single Ag atom adsorbed on the Co(0001) surface at a biaxial tensile strain of 3% by RPBE -> adatom–Co bond length (shortest) at the most stable site 2.67 angstrom, adatom height at the lowest-energy site, relative to the outermost atom of the clean surface 2.20 angstrom, atoms-in-molecules (AIM) charge at the lowest-energy site -0.04 e, absolute Hirshfeld spin moment of the adatom at its most stable site 0.00 μB, ΔE(hcp − fcc) -0.008 eV